Simulation summary

At the DFT-r2SCAN level, Au3Mn2 (space group I4/mmm) (remark: not the ground state) shows a theoretical band gap of 0.00 eV.

According to MS-B86bl, Sc3PtGa5 (space group P-62m) has a volume of 17.5 Å³/atom.

At the DFT-r2SCAN level, In2Al2N3As (space group Pm) (-3% biaxial strain in the (001) plane, other dimensions held) shows a density of states within about 0.2 eV of the Fermi level of 0.106 states/eV per atom, an energy relative to the unstrained cell of 27.15 meV/atom and a mean in-plane stress, positive in tension of -10.10 GPa.

At the DFT-r2SCAN level, Hf2NbN3 (space group Immm) shows a lowest optical phonon at the zone centre (negative if imaginary) of 98.04 cm⁻¹.

According to DFT-r2SCAN, RuRh7 (space group Fm-3m) (on the lattice of RuPt7) has a mean distance to the nearest neighbour of 2.772 Å and a mean distance from the Rh site to its 12 nearest neighbours of 2.772 Å.

At the DFT-PBEsol level, Hf2N2S (space group P6_3/mmc) shows a lowest optical phonon at the zone centre (negative if imaginary) of 53.46 cm⁻¹, a mean electronic relative permittivity of 8.878, a mean lattice thermal conductivity at 300 K of 20.92 W/(m K), a lattice thermal conductivity across the c axis at 300 K of 25.35 W/(m K), a lattice thermal conductivity along the c axis at 300 K of 12.05 W/(m K) and a mean lattice thermal conductivity at 300 K with a single isotope of each element of 21.23 W/(m K).

According to DFT-PBEsol, Cu2Pb3Se2Te3 (space group R3m) (remark: without LO-TO splitting) has a top optical phonon of 140 cm-1.

According to DD-RSH-CAM, CdIn2SiAs2P2 (space group Fmm2) has a theoretical band gap of 1.44 eV.

At the DFT-PBEsol level, Mn2Co3Al (space group Cmmm) shows a longitudinal speed of sound in a polycrystal of 6.969 km/s, a transverse speed of sound in a polycrystal of 3.898 km/s and an elastic Debye temperature of 578.9 K.

According to DFT-HSE06, LaPtIrP2 (space group I-4m2) has an energy of formation of -0.97 eV/atom.

According to DSH, TaAsO5 (space group P4/nmm) (-3.6% uniaxial strain along [110], other dimensions held) has a theoretical band gap of 6.96 eV.

At the MACE-MPA-0 (machine-learned potential) level, RbVCl6 (space group F-43m) shows a shear modulus (Hill average) of 2.12 GPa, a Young's modulus (Hill average) of 5.62 GPa, an elastic constant C11 of 6.78 GPa, an elastic constant C12 of 4.52 GPa, an elastic constant C44 of 3.24 GPa and a Poisson's ratio (Hill average) of 0.323.

At the DFT-r2SCAN level, PtNiAl2 (space group I-4m2) shows a phonon-limited resistivity at 300 K of 10.6 μΩ cm.

According to DFT-r2SCAN, Rb2TlInO4 (space group P2/m) (-2% biaxial strain in the (010) plane) has an energy relative to the unstrained cell of 6.505 meV/atom and a mean in-plane stress, positive in tension of -3.283 GPa.

At the TM level, Y2S3 (space group C2/m) shows a theoretical smallest direct gap of 2.016 eV. As measured, Y2S3 (monoclinic, P21/m) has a band gap of 2.58 eV.

According to r2SCAN+rVV10+SOC, MgSbO2F (space group P21/m) (+1% uniaxial strain along [001]) has a theoretical smallest direct gap of 4.164 eV.